Calculated properties

formula	symmetry	case	functional	remark	work function φ [eV]
Au6 Bi2 Ge1	No. 164	(10-10) surface, 10.1 Å film	DFT-PBEsol	-	4.7
C2 Hf2 Ti1	No. 12	(010) surface, 9.2 Å film	vdW-DF3-opt1	-	4.0
Ge1 Zr2	No. 189	(10-10) surface, 19.2 Å film	SOGGA	-	3.6
Ag2 Pt1	-	(10-11)-oriented film, about 11 Å thick ({511} on the underlying cubic axes)	DFT-HSE06	-	4.5
SrCa3Zn2	P4/mmm	(101) surface, 14.3 Å film	DFT-HSE06	-	3.0
HfTiSi	-	(101) film, about 10 Å thick (on the ordered crystal's own axes), with Ta for the outermost Ti	DFT-HSE06	-	3.4
Nb1 Ta4 W5	No. 123	(110) surface, 9.1 Å film	DFT-r2SCAN	-	4.8
Au2 Ga2 Sn1	No. 194	(0001) surface, 19.1 Å film	DFT-HSE06	doubtful	4.0
As1 S3 Sc4	No. 139	(100) surface, 5.2 Å film	WC	-	3.2
Al1 Ce2 Ru2	-	(010)-oriented film, about 10 Å thick, with Lu for the outermost Ce	BEEF-vdW	doubtful: the cells may differ in a second way, such as a distortion that only some of them made, so their differences needn't come from the stated change	3.3
Fe1 Pt2 Ta1	No. 139	(100) surface, 5.7 Å film	DFT-HSE06	doubtful	5.0
Co1 Ir4 Ru4	-	(100)-oriented film, about 8 Å thick (on the ordered crystal's own axes)	DFT (LDA)	doubtful	4.7
CoNi2Au3Sn6	C2/m	(100) surface, 6.3 Å film	r2SCAN+rVV10	-	4.6
Pd2 Se2 Y7	No. 44	(010) surface, 15.2 Å film	DFT-PBEsol	-	3.7
YCuPb	-	(10-10) film, about 8 Å thick	DFT-PBEsol	-	4.4
Au1 Ga1 Zr1	No. 62	(110) surface, 6.9 Å film	SOGGA	-	4.1